Simulation summary

At the r2SCAN meta-GGA level, the (001) surface of K2Au2GeSe4 (space group Fddd) (11.8 Å film) shows an ionization potential of 5.2 eV.